- (101)-oriented tetragonal MnCo₅ surface (P4/mmm), thickness t = 11.9 Å: DFT-PBEsol (remark: doubtful) net spin moment 1.2 Bohr magnetons per atom
- Ni (Fm-3m), (110) surface, 3.7 Å film: DFT (r2SCAN) net spin moment 0.8 Bohr magnetons per atom